Simulation summary

When a W vacancy near the interface of amorphous Al2O3 on monolayer WSe2 (3.2 Å into the monolayer WSe2 from interface 2, at a site bonded to 6 Se) is calculated with HISS (remark: one site in one model; one charge is only metastable; the same calculation in HSE06 missed its lab check), the energy separation from the monolayer WSe2 VBM up to the (+1/0) transition level is -0.10 eV.